DFT results

Calculations on the (11-20) surface of InGaSb2 in P3m1 (8.9 Å film) with AM05 yield an electron affinity χ of 3.6 eV.